compound, symmetry, theory, formation energy [eV per atom]
monoclinic N6TaY5, "C2/m, no. 12", PBEsol, -1.77
Pt4Al3Ge4, R-3m, r²SCAN, -0.64
orthorhombic CsCuHfS4Zn, "Ama2, no. 40", r2SCAN+rVV10, -1.23
Zn2InGa2As3Te2, Imm2, r2SCAN+rVV10, -0.43
orthorhombic Co2FePd3, "Cmmm, no. 65", r²SCAN, -0.03
LiBa2AlO4, P21, r²SCAN, -2.91
cubic ILiMg26Se26, "F-43m, no. 216", PBEsol, -1.19
orthorhombic BaLaPd2, "Amm2, no. 38", r²SCAN, -0.66
tetragonal calcium hexafluorophosphate (Ca(PF6)2), "P-4m2, no. 115", r2SCAN+rVV10, -3.12
monoclinic O6V5, "Cm, no. 8", HSE06, -2.60
brannerite-type copper(II) metavanadate, "C2/m, no. 12", r2SCAN+U+rVV10, -1.98
monoclinic BeMg2Te4Zn, "Pc, no. 7", r2SCAN+rVV10, -0.74
KZr3P2S2, R-3m, r²SCAN, -1.66
orthorhombic SeSi5Zr4, "Cmcm, no. 63", r²SCAN, -0.88
CuAlTeS, Cc, HSE06, -0.71
triclinic Cd4GeMg4Se16Zn7, "P1, no. 1", HSEsol, -0.88